Simulation summary

## TiNi (space group P2$_{1}$/m), -1.5% biaxial strain parallel to (010)
r2SCAN results
DOS within ~0.2 eV of E$_{F}$: 0.489 states/eV per atom
average electron speed at the Fermi level: 2.430 10⁵ m/s
E(ε) − E(0): 3.509 meV/atom
half-trace of the in-plane stress tensor (compression negative): -3.106 GPa

## 3R-molybdenum disulfide (space group R3m), -0.75% biaxial strain parallel to (0001)
LDA results
lowest Γ-point phonon frequency excluding acoustic modes (imaginary reported as negative): 293.9 cm-1

## NbTaSb$_{2}$O$_{10}$ (space group Pm), +1.2% biaxial strain parallel to (001)
PET-MAD-S 1.6 (machine-learned potential) results
E(ε) − E(0): 4.468 meV/atom
half-trace of the in-plane stress tensor (compression negative): 4.365 GPa

## CoCu (space group P3m1), -1.5% biaxial strain in the (0001) plane
optB88-vdW results
DOS within ~0.2 eV of E$_{F}$: 0.730 states/eV per atom
DOS spin polarization near E$_{F}$: -53.02 %
largest local magnetic moment (spin contribution): 1.545 Bohr magnetons
E(ε) − E(0): 6.071 meV/atom
half-trace of the in-plane stress tensor (compression negative): -6.590 GPa